First-principles data

We ran DFT (r2SCAN) on W at the Σ7 (321)[-111] symmetric tilt grain boundary in fcc Cu (substituting on the most compressed Cu site, one solute atom per 0.96 nm²) (remark: this method missed its lab check) and found that its segregation energy relative to a substitutional site in bulk Cu (negative = favorable segregation) is 0.37 eV.